{"compound": "MoTaSrBaO₆", "space_group": "P6₃/mmc, hexagonal", "method": "r2SCAN meta-GGA", "largest atomic moment [μB]": 1.20, "magnetisation [T]": 0.00, "lead of parallel spins over the best other order [meV per magnetic atom]": -89}
{"compound": "MnSr₂SbO₆", "space_group": "I4/m, tetragonal", "method": "DFT (PBE)", "largest atomic moment [μB]": 3.08, "magnetisation [T]": 0.00, "lead of parallel spins over the best other order [meV per magnetic atom]": -10}
{"compound": "Ti₆Cd₁₃LiCl₃₈", "space_group": "P1, triclinic", "method": "r²SCAN+U+rVV10", "remark": "the magnetic order is undecided", "largest atomic moment [μB]": 1.56, "magnetisation [T]": 0.01}
{"compound": "USc₃N₄", "space_group": "I4/mmm, tetragonal", "method": "r2SCAN meta-GGA", "largest atomic moment [μB]": 0.94, "magnetisation [T]": 0.00, "size of the spin polarisation at Fermi level [%]": 0.0, "lead of parallel spins over the best other order [meV per magnetic atom]": -26}
{"compound": "FeNiRbCl₆", "space_group": "P312, trigonal", "method": "r2SCAN meta-GGA", "largest atomic moment [μB]": 3.99, "magnetisation [T]": 0.33, "lead of parallel spins over the best other order [meV per magnetic atom]": 0.0}
{"compound": "La2MnGaO6", "space_group": "P21/c", "method": "r²SCAN+U", "remark": "the magnetic order is undecided", "largest atomic moment [μB]": 3.36, "magnetisation [T]": 0.00, "lead of parallel spins over the best other order [meV per magnetic atom]": 0.0}
{"compound": "NiCu₂SiO₅", "space_group": "C2/m, monoclinic", "method": "r²SCAN+U", "largest atomic moment [μB]": 1.71}
{"compound": "Zn₂IrRu", "space_group": "P4/mmm, tetragonal", "method": "r2SCAN meta-GGA", "largest atomic moment [μB]": 1.47, "magnetisation [T]": 0.43, "size of the spin polarisation at Fermi level [%]": 50, "lead of parallel spins over the best other order [meV per magnetic atom]": 9.2}
{"compound": "cubic Laves phase Ni₂Np", "method": "r2SCAN meta-GGA", "largest atomic moment [μB]": 3.41, "magnetisation [T]": 0.00, "size of the spin polarisation at Fermi level [%]": 0.0, "lead of parallel spins over the best other order [meV per magnetic atom]": -59, "experiment": "saturation moment per atom = 0.4 μB"}
{"compound": "Au₂Mo", "space_group": "Immm, orthorhombic", "method": "r2SCAN meta-GGA", "largest atomic moment [μB]": 1.88, "magnetisation [T]": 0.00, "size of the spin polarisation at Fermi level [%]": 0.0, "lead of parallel spins over the best other order [meV per magnetic atom]": -69}
{"compound": "Co₂ICl₃", "space_group": "C2, monoclinic", "method": "r2SCAN meta-GGA", "largest atomic moment [μB]": 2.43, "magnetisation [T]": 0.00, "lead of parallel spins over the best other order [meV per magnetic atom]": -35}
{"compound": "TiHfMnO₅", "space_group": "Cmc2₁, orthorhombic", "method": "DFT (PBE)", "largest atomic moment [μB]": 3.90, "magnetisation [T]": 0.00, "lead of parallel spins over the best other order [meV per magnetic atom]": -30.3}
{"compound": "CuMnBaSb₂", "space_group": "I4̄m2, tetragonal", "method": "DFT (PBE)", "largest atomic moment [μB]": 3.68, "magnetisation [T]": 0.36, "size of the spin polarisation at Fermi level [%]": 78, "lead of parallel spins over the best other order [meV per magnetic atom]": 53}
{"compound": "Eu₂PbCaSe₄", "space_group": "Pmmm, orthorhombic", "method": "r2SCAN meta-GGA", "largest atomic moment [μB]": 6.84, "magnetisation [T]": 0.00, "size of the spin polarisation at Fermi level [%]": 0.0, "lead of parallel spins over the best other order [meV per magnetic atom]": -2}
{"compound": "PdMnCa₂Si", "space_group": "Cmcm, orthorhombic", "method": "r2SCAN meta-GGA", "largest atomic moment [μB]": 3.68, "magnetisation [T]": 0.00, "size of the spin polarisation at Fermi level [%]": 0.0, "lead of parallel spins over the best other order [meV per magnetic atom]": -244}
{"compound": "LiMnPtSi", "space_group": "F-43m", "method": "r2SCAN meta-GGA", "largest atomic moment [μB]": 3.87, "magnetisation [T]": 0.87, "size of the spin polarisation at Fermi level [%]": 100, "lead of parallel spins over the best other order [meV per magnetic atom]": 64}
{"compound": "K2ReI6", "space_group": "Fm-3m", "method": "r²SCAN+rVV10", "largest atomic moment [μB]": 2.10, "magnetisation [T]": 0.00, "lead of parallel spins over the best other order [meV per magnetic atom]": -25}
{"compound": "GaCrO3", "space_group": "R3c", "method": "r²SCAN+rVV10", "largest atomic moment [μB]": 2.44, "magnetisation [T]": 0.73, "lead of parallel spins over the best other order [meV per magnetic atom]": 5}
{"compound": "AcCrSrO₄", "space_group": "I4mm, tetragonal", "method": "r²SCAN+U", "largest atomic moment [μB]": 2.35, "magnetisation [T]": 0.00, "lead of parallel spins over the best other order [meV per magnetic atom]": -76}
{"compound": "MnRb₂Br₅", "space_group": "P4/mmm, tetragonal", "method": "r²SCAN+U", "largest atomic moment [μB]": 4.01, "magnetisation [T]": 0.00, "lead of parallel spins over the best other order [meV per magnetic atom]": -8}
{"compound": "Mn3NiN", "space_group": "P4/mmm", "method": "r2SCAN meta-GGA", "remark": "the magnetic order is undecided", "largest atomic moment [μB]": 4.18, "magnetisation [T]": 0.49, "size of the spin polarisation at Fermi level [%]": 53, "lead of parallel spins over the best other order [meV per magnetic atom]": -130}
{"compound": "Fe₂KS₂", "space_group": "I4/mmm, tetragonal", "method": "r²SCAN+rVV10", "largest atomic moment [μB]": 2.95, "magnetisation [T]": 0.00}
{"compound": "HfCrLiO₄", "space_group": "Imma, orthorhombic", "method": "r2SCAN meta-GGA", "largest atomic moment [μB]": 2.40, "magnetisation [T]": 0.00, "lead of parallel spins over the best other order [meV per magnetic atom]": -27}
{"compound": "FeRb₂I₂Br₂", "space_group": "P2₁2₁2, orthorhombic", "method": "r²SCAN+U", "remark": "the magnetic order is undecided", "largest atomic moment [μB]": 3.56, "magnetisation [T]": 0.13, "lead of parallel spins over the best other order [meV per magnetic atom]": 0.0}
{"compound": "monoclinic NiDyO₃", "method": "r²SCAN+U", "remark": "4f moments left out", "largest atomic moment [μB]": 1.47, "magnetisation [T]": 0.22, "lead of parallel spins over the best other order [meV per magnetic atom]": 29}
{"compound": "Ni₃K₄F₁₂", "space_group": "I4/mmm, tetragonal", "method": "r²SCAN+U", "remark": "the magnetic order is undecided", "largest atomic moment [μB]": 1.43, "magnetisation [T]": 0.00, "size of the spin polarisation at Fermi level [%]": 0.0, "lead of parallel spins over the best other order [meV per magnetic atom]": -3.9}
{"compound": "gamma-UNa₂F₆", "method": "r2SCAN meta-GGA", "largest atomic moment [μB]": 1.67, "magnetisation [T]": 0.00, "lead of parallel spins over the best other order [meV per magnetic atom]": -2}
{"compound": "SrNi2(PO4)2·2H2O", "space_group": "C2/m", "method": "r²SCAN+U", "largest atomic moment [μB]": 1.72, "magnetisation [T]": 0.00, "lead of parallel spins over the best other order [meV per magnetic atom]": -1}
{"compound": "Cr₂S₂Cl", "space_group": "Pnma, orthorhombic", "method": "r2SCAN meta-GGA", "largest atomic moment [μB]": 3.35, "magnetisation [T]": 0.00, "lead of parallel spins over the best other order [meV per magnetic atom]": -6}
{"compound": "Rh2NbGa", "space_group": "Fm-3m", "method": "r2SCAN meta-GGA", "largest atomic moment [μB]": 0.39, "magnetisation [T]": 0.21, "size of the spin polarisation at Fermi level [%]": 14, "lead of parallel spins over the best other order [meV per magnetic atom]": 6.4}
{"compound": "PtIrCeB", "space_group": "P3₂12, trigonal", "method": "DFT (PBE)", "largest atomic moment [μB]": 0.48, "magnetisation [T]": 0.09, "size of the spin polarisation at Fermi level [%]": 79, "lead of parallel spins over the best other order [meV per magnetic atom]": 3}
{"compound": "Sr3RuMoO7", "space_group": "I4mm", "method": "r2SCAN meta-GGA", "remark": "the magnetic order is undecided", "largest atomic moment [μB]": 0.87, "magnetisation [T]": 0.19, "size of the spin polarisation at Fermi level [%]": 1, "lead of parallel spins over the best other order [meV per magnetic atom]": 0.0}